HSEsol run on Zn2GeS4 (I-42m) finished: static dielectric constant = 7.9
r²SCAN run on ordered PmMg1.5Hg1.5 (R3m) (remark: 4f levels left out) finished: calculated band-gap energy = 0.00 eV
HSE run on rhombohedral perovskite BiAlO3 finished: calculated minimum direct band gap = 4.22 eV, volumetric mass density = 8.49 g/cc, decomposition energy (negative if stable) = 70 meV/atom; vs expt.: density 8.201 g/cm³ (perovskite, from unit-cell volume)
r²SCAN, for one domain at 0 K run on Ag2 Ge1 Mn1 Se4 (I-4) finished: magnitude of d_33 along [001] = 0.0 pC/N
Boltzmann equation in r²SCAN+rVV10, with Be's mass set to 65.4 run on Be1 Cu2 Sn1 Te4 (I-4), temperature: 300, mass of: Be, mass: 65.4 finished: r2SCAN Boltzmann-transport lattice thermal conductivity κ_lat at 300 K, averaged over x, y and z, with the mass of one element artificially changed = 9.23 W m⁻¹ K⁻¹, r2SCAN Boltzmann-transport lattice thermal conductivity κ_l along the best-conducting direction at 300 K after mass substitution on one element = 9.65 W m⁻¹ K⁻¹, smallest principal component of the lattice thermal conductivity tensor at 300 K from the Boltzmann transport equation with r²SCAN and a modified mass for one element = 8.41 W m⁻¹ K⁻¹, lattice thermal conductivity anisotropy κ_max/κ_min at 300 K with one element's mass changed (BTE, r2SCAN) = 1.15, κ_lat (avg., isotopically pure, 300 K, r2SCAN-BTE, mass of one element modified) = 9.43 W m⁻¹ K⁻¹, mean relative phonon linewidth at 300 K (BTE, r2SCAN, one element's mass changed) = 0.98 %
r²SCAN run on Ba3 In1 O1 (Imma) finished: volumetric mass density = 5.40 g/cc, decomposition energy (negative if stable) = -23 meV/atom, atomisation energy per atom = 3.67 eV per atom, density of states at the Fermi level = 0.68 per eV per atom
r²SCAN+rVV10 run on Sr4HfTi3O12 (Cmmm), (100) surface finished: specific surface energy = 1.43 J m⁻²
HSE run on Ce6 O12 V1 (R-3) finished: calculated minimum direct band gap = 0.20 eV
HSE run on In1 Se3 Si1 (P-31m) finished: calculated band-gap energy = 1.63 eV
r²SCAN run on Co1 Ni1 Pr4 (Pmc2_1) finished: mean linear thermal expansion coefficient at 300 K within the full quasi-harmonic approximation (r2SCAN) = 11.1 10⁻⁶/K, fraction of the positive contribution to thermal expansion canceled by modes with negative Grüneisen parameters at 300 K (r2SCAN) = 1 %, thermal stress coefficient on Si (CTE from r2SCAN) = 0.56 MPa/K
LDA run on TaRh6In5 (Cmmm) finished: modulus of rigidity = 73 GPa, Young's modulus (Y) = 195 GPa
HSEsol run on ordered Mg0.5Zn0.5S (Pna2_1) finished: formation enthalpy = -1.27 eV per atom